First-principles data

triclinic C6H12N4OS [P-1, triclinic] | r2SCAN+rVV10 | C 2p electron count per atom (filled states): 2.7 | barycentre of the filled part of the C 2p band referenced to the valence band edge Ev: -5.35 eV | H 1s electron count per atom (filled states): 0.6 | barycentre of the filled part of the H 1s band referenced to the valence band edge Ev: -5.63 eV | O 2p electron count per atom (filled states): 4.5 | barycentre of the filled part of the O 2p band referenced to the valence band edge Ev: -4.87 eV
tetragonal LaCuNb2O7Br [P4/mmm, tetragonal] | r²SCAN | atomic volume: 14.8 A^3/atom
monoclinic rubidium aluminum fluoride (Rb3AlF6) [C2/m, monoclinic] | r2SCAN shifted to the HSE06 gap | long-wavelength limit of the optical refractive index n∞: 1.42 | optical permittivity ε_opt: 2.00 | refractive index n (λ = 589 nm): 1.42 | Δn (long-wavelength limit): 0.001 | birefringence value (Δn) at λ = 589 nm: 0.001 | Abbe number: 110
BaCu2O2 [I41/amd] | HSE06 | computed minimum direct band gap: 2.58 eV | computed band gap with SOC: 2.55 eV